[r2SCAN0] YAlInN3 [P3m1, #156], (11-20) surface, film thickness 4.8 Å: conduction band minimum below the vacuum level = 2.84 eV
[PBE] CoAuSb4 [P2/m], (110) surface, 12.7 Å film: N(E) within ~0.2 eV of EF = 0.376 states/eV per atom
[WC] ordered Ge0.75Si0.25 [P6_3mc, #186], (10-10) surface, 13.6 Å thick hydrogen-passivated film: calculated band gap = 0.70 eV
[LDA] GeBi2Te4 [R-3m], sheet, 2 layers: cleavage energy = 0.28 J/m2
[PBE] A-type Lu2O3 [P-3m1, #164], point defect Sc_Lu, -1.5% biaxial strain in the (0001) plane, 1/12 doping (remark: doubtful: it includes the strain energy of another functional's geometry): substitution energy = -0.17 eV
[PBE+D3] CdHgSeTe [P3m1], (11-20) surface, 11.4 Å film (remark: doubtful: it includes the strain energy of another functional's geometry): surface energy γ = 0.26 J/m2
[PBE] BaPbTiSnO6 [Pm, #6]: energy relative to the composition-weighted average of BaPbTi2O6 and BaPbSn2O6 in their Pmm2 forms = 3.525 meV/atom
[rev-vdW-DF2] W2MoSi6 [C2/m], (100) surface, 5.9 Å film: N(E) within ~0.2 eV of EF = 0.453 states/eV per atom
[LDA] SnSSe, freestanding sheet: calculated widest band gap in the vicinity of the Fermi level = 0.855 eV, calculated energy gap between occupied and unoccupied states = 0.855 eV
[LDA] Ag2InSn, (010) film, about 10 Å thick (on the ordered crystal's own axes): N(E) within ~0.2 eV of EF = 0.392 states/eV per atom
[HSE03] In3Ga4AlP8 [Pm], neutral Ga-on-In antisite (site 2 of 3), 32-atom cell: calculated widest band gap in the vicinity of the Fermi level = 1.693 eV, calculated energy gap between occupied and unoccupied states = 1.693 eV
[PBEsol] NiAs-type NiTe, (10-10) surface, film thickness 13.8 Å: N(E) within ~0.2 eV of EF = 0.631 states/eV per atom
[PBE] Ba2CuScO4 [P4/mmm, #123], point defect V_Cu⁰, 32-atom supercell: calculated widest band gap in the vicinity of the Fermi level = 2.309 eV, calculated energy gap between occupied and unoccupied states = 0.000 eV
[MS2] IrNiSi2 [Pmm2, #25]: N(E) within ~0.4 eV of EF = 0.302 states/eV per atom
[LDA] ordered W0.5Mo0.5Se2 [C2/m, #12], freestanding sheet, 2 monolayers: E_vac − E_VBM = 5.39 eV
[PBEsol] TaTiRu2 [P4/mmm, #123], (1 1 0) surface, film thickness 4.4 Å: electron work function = 4.40 eV
[PBE] β-FeB [Pnma], (001) surface, 7.9 Å film: net magnetic moment μ = 0.83 μ_B/atom
[HSE06] BiSbSe3 [R3m, #160], freestanding sheet, 1 layer thick (remark: doubtful): E_vac − E_VBM = 5.99 eV
[PBEsol] ordered W0.5Mo0.5Si2 [Cmme, #67], (1 1 0) surface, film thickness 3.9 Å: average nearest-neighbor distance ⟨dNN⟩ = 2.400 Å, vertical distance between the film's topmost and bottommost nuclei = 3.849 Å, shortest nearest-neighbor distance = 2.342 Å
[PBE] marcasite-type RuAs2, (1 0 0) surface, film thickness 8.2 Å: surface energy γ = 1.94 J/m2
[PBEsol] LiCdO2 [R-3m, #166], (11-20) surface, film thickness 4.8 Å: average nearest-neighbor distance ⟨dNN⟩ = 2.043 Å, vertical distance between the film's topmost and bottommost nuclei = 3.179 Å, shortest nearest-neighbor distance = 1.894 Å
[r2SCAN] C49 TiSi2 [Cmcm], (001) surface, 8.9 Å film (remark: doubtful: it includes the strain energy of another functional's geometry): surface energy γ = 1.68 J/m2
[WC] rock-salt TiC [Fm-3m], neutral C vacancy, 32-atom cell: N(E) within ~0.4 eV of EF = 0.236 states/eV per atom
[LDA] willemite-II Si3N4, point defect H_i⁰, 28-atom cell, Si-rich growth conditions (remark: doubtful: it includes the strain energy of another functional's geometry): formation enthalpy = 2.59 eV